When C<sub>i</sub> in Ta<sub>2</sub>N (ditantalum nitride) (space group P-31m, no. 162) (another low site, C takes a site of N and pushes that atom out, C next to 6 Ta, host N displaced off the lattice sites, 0.04 Å from the nearest ideal N site) is calculated with r²SCAN (remark: rough, from a coarse k-mesh), the relaxation volume is 4.3 Å³. When Sc on Si's site next to interstitial H in 4H-SiC (space group P63mc) (in its lowest form at each charge) is calculated with DD-r2SCAN (remark: not checked against measurements), the relaxation volume (charge 0) is 11.0 Å³, the slope of the formation energy with tensile biaxial strain in the (001) plane (charge 0) is -338 meV/%, the slope of the formation energy with tensile strain under uniaxial stress along [100] (charge 0, minimum over orientations) is -145 meV/% and the slope of the formation energy with tensile strain under uniaxial stress along [100] (charge 0, maximum over orientations) is -130 meV/%. We ran DD-r2SCAN on a V<sub>Al</sub>-Sc<sub>Al</sub> pair in AlN (aluminum nitride) (in its lowest form at each charge) (remark: not checked against measurements) and found that its relaxation volume (charge -1, Fermi level at the valence band top) is 10.3 Å³, its relaxation volume (charge -1, Fermi level at the conduction band bottom) is 3.2 Å³, its slope of the formation energy with tensile biaxial strain in the (001) plane (charge -1, Fermi level at the valence band top) is -447 meV/%, its slope of the formation energy with tensile strain under uniaxial stress along [100] (charge -1, Fermi level at the valence band top, minimum over orientations) is -159 meV/% and its slope of the formation energy with tensile strain under uniaxial stress along [100] (charge -1, Fermi level at the valence band top, maximum over orientations) is -159 meV/%. We ran r²SCAN on a S<sub>O</sub>-F<sub>O</sub> pair in monoclinic hafnium oxide (space group P2<sub>1</sub>/c, no. 14) (in its lowest form at each charge) (remark: the pair may not be bound; not checked against measurements) and found that its relaxation volume (charge +3, Fermi level at the valence band top) is 7.9 Å³, its relaxation volume (charge +3, Fermi level at the conduction band bottom) is 10.5 Å³, its slope of the formation energy with tensile biaxial strain in the (001) plane (charge +3, Fermi level at the valence band top) is -191 meV/% and its slope of the formation energy with tensile strain under uniaxial stress along [100] (charge +3, Fermi level at the valence band top) is 10 meV/%. When a Zr<sub>Si</sub>-S<sub>O</sub> pair in quartz (silica) (space group P3<sub>2</sub>21, no. 154) (in its lowest form at each charge) is calculated with r²SCAN (remark: not checked against measurements), the relaxation volume (charge 0) is 40.6 Å³, the slope of the formation energy with tensile biaxial strain in the (001) plane (charge 0) is -176 meV/%, the slope of the formation energy with tensile strain under uniaxial stress along [100] (charge 0, minimum over orientations) is -120 meV/% and the slope of the formation energy with tensile strain under uniaxial stress along [100] (charge 0, maximum over orientations) is 15 meV/%. When an Y<sub>Zr</sub>-Nb<sub>Zr</sub> pair in baddeleyite (zirconia) (in its lowest form at each charge) is calculated with r²SCAN (remark: not checked against measurements), the relaxation volume (charge 0) is 2.3 Å³, the slope of the formation energy with tensile biaxial strain in the (001) plane (charge 0) is -28 meV/% and the slope of the formation energy with tensile strain under uniaxial stress along [100] (charge 0) is -10 meV/%. We ran HSE on a pair made of Zn substituting for B and a B vacancy in c-BN (ground-state configuration along the migration path) (remark: the pair may not be bound; not checked against measurements) and found that its relaxation volume (charge -4, Fermi level at the valence band top) is 14.5 Å³ and its relaxation volume (charge -4, Fermi level at the conduction band bottom) is 12.4 Å³. We ran HSE on an O<sub>N</sub>-Al<sub>Si</sub> pair in Si<sub>2</sub>N<sub>2</sub>O (disilicon dinitride oxide) (space group Cmc2<sub>1</sub>, no. 36) (in its lowest form at each charge) (remark: not checked against measurements) and found that its relaxation volume (charge 0) is 3.1 Å³, its slope of the formation energy with tensile biaxial strain in the (001) plane (charge 0) is -56 meV/% and its slope of the formation energy with tensile strain under uniaxial stress along [100] (charge 0) is -40 meV/%.